DFT results

At the r²SCAN+rVV10 level, La3Ni2N3SbP in Cmcm, No. 63 (remark: doubtful: it includes the strain energy of another functional's geometry) shows a formation energy referenced to the I4/mmm phases of La3Ni2N3P2 and La3Ni2N3Sb2 of 14.45 meV atom⁻¹.